Computed values

We ran PET-OMat-S (machine-learned potential) on NbNi₄ (space group R3̄m, no. 166) and found that its shear modulus (Hill average) is 51.70 GPa, its Young's modulus (Hill average) is 141.3 GPa, its elastic constant C11 is 244.4 GPa, its elastic constant C12 is 155.7 GPa, its elastic constant C13 is 113.8 GPa and its elastic constant C33 is 335.1 GPa.
When Sc3Ni2Ag3 (space group P-62m) is calculated with SevenNet-l3i5 (machine-learned potential), the shear modulus (Hill average) is 26.57 GPa, the Young's modulus (Hill average) is 73.16 GPa, the elastic constant C11 is 157.3 GPa, the elastic constant C12 is 89.99 GPa, the elastic constant C13 is 71.92 GPa and the elastic constant C33 is 122.6 GPa.
We ran PET-OMAD-S (machine-learned potential) on WCuAl (space group Imma, no. 74) and found that its shear modulus (Hill average) is 101.8 GPa, its Young's modulus (Hill average) is 260.8 GPa, its Poisson's ratio (Hill average) is 0.281, its longitudinal speed of sound in a polycrystal is 5.396 km/s, its transverse speed of sound in a polycrystal is 2.977 km/s and its elastic Debye temperature is 417.7 K.
When InGaPSb (space group P3m1, no. 156) is calculated with SevenNet-0 (machine-learned potential), the shear modulus (Hill average) is 18.21 GPa, the Young's modulus (Hill average) is 48.25 GPa, the elastic constant C11 is 72.43 GPa, the elastic constant C12 is 34.54 GPa, the elastic constant C13 is 29.96 GPa and the elastic constant C33 is 78.69 GPa.